Simulation summary

GFN1-xTB (tight binding) run on Ga3Al3As5Sb (space group P3m1) finished: bulk modulus B = 61 GPa